DFT results

Task: estimate the GGA-PBEsol result for NbBiK2O6 (No. 225) (fixed K2TaNbO6 cell).
Answer: mean nearest-neighbor separation 2.127 Å and ⟨d⟩ from the Bi site to its 6 NNs 2.048 Å

Task: estimate the WC result for lithium indium oxide (No. 187) (P = 4 GPa, initial space group P-6m2).
Answer: cell volume per atom 12 Å3/atom